Computed values

At the RPBE + defect scattering theory level, the Sn_Co defect in CoSi in P213, cubic (remark: not checked against measurements; only the initial slope, as a whole at.% may add far less; may not be converged with the cell's size) shows a specific residual resistivity (dilute limit) of 2150 μΩ cm per at.%.

At the LAK + Landauer transport level, the CsCl-type RhAl(110) / 7 atomic planes of N-terminated rock-salt TiN(111) / CsCl-type RhAl(110) junction (listed from the bottom up, matched at 6:10:6 surface cells, strained by up to 1.7%, each crystal's close-packed rows turned from the last one's by 19° then 19°) (remark: the same calculation in r2SCAN missed its lab check on sharp joins of pure metals; an idealized interface) shows a Sharvin-corrected specific resistance of 6.14 fΩ m², a mean electron reflectance of 70.6 % and a conductance per area from the Landauer formula of 0.1150 ×10¹⁵ S/m².

According to harmonic transition-state theory on rev-vdW-DF2, the dissociation of adsorbed SiH2CH2CHCH2 into adsorbed SiHCH2CHCH2 and H on the Ni/Si-terminated NiSi(111) surface (remark: this method missed its lab check on barriers; the surface itself rearranges; the barrier may be too low, as DFT didn't follow the whole path) has a common logarithm of the rate constant of the back reaction in s⁻¹ per site, at 300 °C and unit coverages of 4.6.

At the harmonic transition-state theory on r²SCAN+rVV10//rev-vdW-DF2 level, the reaction SiH4* → SiH3* + H* on Si-terminated C54-TiSi2(111) precovered with 3.7 N(CH3)2 per nm² (1.36 nm² cell) (remark: the same calculation in rev-vdW-DF2 missed its lab check on clean surfaces' barriers; an adsorbed state may be short-lived; it may split as it lands; the barrier may be far too high, as the top wasn't joined to the reactant; no saddle, as the path falls straight to the products) shows a log10 of the forward rate constant in s⁻¹ at 200 °C of 6.2, a log10 of the forward rate constant in s⁻¹ at 300 °C of 6.9 and a log10 of the forward rate constant in s⁻¹ at 400 °C of 7.4.

According to optB88-vdW on rev-vdW-DF2 geometries, an ordered monolayer of the thiol C10H5F17S (R-SH → RS* + H*, R = 1H,1H,2H,2H-perfluorodecyl, H* on a surface anion) on bare (-111)-oriented monoclinic HfO2 surface (remark: this kind of calculation missed its lab check; at one density or more, protons moved, so the layer isn't quite the equation's product) has a most favorable packing density by energy per molecule (2.29 or 3.44) of 2.29 molecules/nm².

According to r²SCAN+rVV10, the band of the antisymmetric deformation of CH3 bonded to Si (4 modes per cell) at the reacting site after the step N-H* + SiMe3Cl → N-SiMe2Cl* + CH4 on β-Si3N4(0001) with 6.0 NH2 and 6.0 NH per nm² (1.5 nm² cell) (remark: not checked against measurements; the product may have lower forms) has an IR intensity per cell with the field normal to the surface of 6.7 km/mol.

At the r²SCAN+rVV10 level, the band of the antisymmetric C-H stretch of CH3 bonded to Ru and Si (2 modes per cell) at the reacting site before the step Cl* + SiMe3* → SiMe3Cl (earlier: SiMe3Cl dissociates at its bond to Cl) on bare ruthenium (0001) substrate (cell covering 1.0 square nanometres) shows an average length of the stretching bonds of 1.094 Å and a Cartesian interatomic force constant along the bond of 30.3 eV/Å².

According to transition-state theory on rev-vdW-DF2//r²SCAN+rVV10, acetic acid adsorbed on Co(0001) (clean surface) (0.84 nm² supercell, gas pressure 10 Pa) (remark: this method missed its lab check on desorption) has a log10 θ_mol,eq (fractional, non-reactive) at 250 °C of -5.8.